Computed values

Calculations on P substituting for W at the (103)[010] symmetric tilt grain boundary in C11b WSi2 (one solute atom per 1.00 nm²) with DFT (PBEsol) (remark: not checked against measurements) yield a segregation energy from a substitutional site in bulk WSi2 (negative if bound) (most stable site) of -1.45 eV.